crystal  space group  case  theory  remark  result
Pd$_{2}$AuAl  No. 123  cadmium at the palladium position (CdPd), 1 of 16 replaced  hybrid DFT (HSE06)  doubtful: it includes the strain energy of another functional's geometry  substitution energy E$_{sub}$ 1.38 eV
BeZnTe$_{2}$  No. 8  copper at the zinc position (CuZn) (site 2 of 2), 1 of 8 replaced  r²SCAN+rVV10  -  computed widest DOS gap near the Fermi level E$_{F}$ 2.089 eV; computed E$_{gap}$ (HOMO-LUMO) 0.000 eV
MgZrRh (100)  No. 129  9.7-Å-thick slab  DFT (PBEsol)  -  DOS near E$_{F}$ (about ±0.2 eV) 0.646 states/eV per atom
Sr2AlNbO6  Fm-3m  Co substituting for Al, 1 in 4  DFT (r2SCAN)  -  unit-cell parameter a 7.780 Å; mean dopant-site bond length (CN = 6) 1.914 Å; change in average atomic volume -0.267 %
TiPtSe$_{2}$Te$_{2}$  No. 8  -  r²SCAN+rVV10  -  computed E$_{gap}$ 0.00 eV
Ni2Ge  P63/mmc  Pt substituting for Ni (14-fold site), 1 in 24  DFT (r2SCAN)  -  substitution energy E$_{sub}$ 0.04 eV
Li$_{2}$NbF$_{6}$ (10$\bar{1}$0)  No. 162  12.8-Å-thick slab  DFT (r2SCAN)  -  E$_{vac}$ − E$_{F}$ 2.81 eV
TiVAs  No. 129  -  SOGGA  -  computed E$_{gap}$ 0.00 eV